Calculated properties

vdW-DF3-opt2 gives Bi3AuCu2Ca6 in Immm an energy of mixing from Ca2AuBi and Ca2CuBi in the Fm-3m structure of 0.044 meV/atom.